Compound & System & Functional & Result \\
\hline
gaseous PdO⁻ & doublet, anion of: palladium monoxide & ωB97X-D3(BJ) & r(Pd-O) 1.832 Å \\
gaseous Pd(hfac)⁺ & singlet, cation of: (hexafluoroacetylacetonato)palladium & ωB97X-D3(BJ) & center–ligand internuclear distance R(Pd–O) 1.904 Å; O–Pd–O interatomic angle 96 deg \\
gaseous Pd(hfac)2 & hfac: hexafluoroacetylacetonato & PBE0-D3(BJ) & r(Pd-O) between the central atom and the ligand 1.975 Å; intrinsic atomic orbital partial charge on the central palladium 0.92 e; q_Bader(Pd), central atom 1.04 e \\